HSE06 predicts that a (11-20) slab of Mg2SeTe in No. 156 (11.0 Å film) has an electron affinity of 3.1 eV. SevenNet-0 (machine-learned potential) gives a neutral Sb vacancy in AgIn3Sb2Te2 in P-4m2 (32-atom cell, from the pure elements) (remark: doubtful) a formation energy of 1.4 eV. r2SCAN predicts that Co6P6TiZr2 in No. 69 has a formation energy of -0.9 eV per atom. r2SCAN+SOC gives Ag2HfZr in No. 35 a density of states within about 0.4 eV of the Fermi level of 0.503 states/eV per atom. TPSS predicts that Ga3Ge2Mg3Pt in No. 189 has a density of states within about 0.4 eV of the Fermi level of 0.225 states/eV per atom. HSE06 gives S replacing O (next to 1 Te) in Bi6O12Te in No. 148 (1 in 24) a lattice constant c of 9.430 Å, a mean distance from the doped site to its nearest neighbour of 2.413 Å and a change in volume per atom of 3.939 %. r2SCAN predicts that a (10-10) slab of Fe2NiPt in No. 166 (4.5 Å film) has a net magnetic moment of 1.9 μB per atom. r2SCAN predicts that a (010)-oriented slab of Ru2V3W (about 13 Å thick ({110} on the underlying cubic axes)) has a work function of 4.8 eV.